compound, case, method, remark, result
C₂H₅ adsorbed on Mo(110) already carrying 1.7 C₆H₆ adsorbates per square nanometre, in-plane cell area 1.75 nm², rev-vdW-DF2, this method missed its lab check on clean surfaces; the clean surface's cell may differ in width, change in adsorption energy relative to the clean surface (positive = weaker binding) 0.16 eV
"Si_Zn-doped Zn₂SnO₄ (P₄₁₂₂) at 3.12% Zn-site occupancy, 7.7×10²⁰ cm⁻³", "ordered neutral dopants, site CN = 4 (O neighbors), undoped-host lattice (r2SCAN), site sym. 2, w/o SOC", LAK on r2SCAN geometries, "not checked against measurements; another form is close in energy, and other methods may prefer it", number of conduction-band electrons per donor 2